DFT results

- CoTi3Cu4 (space group P4mm, tetragonal), +5.4% shear, axes [110] and [001]: SevenNet-l3i5 (machine-learned potential) strain-induced change in total energy 7.361 meV atom⁻¹, shear stress 3.313 GPa
- Zr2GaB (space group R-3m): DFT-PBEsol formation energy from the elements -0.51 eV/atom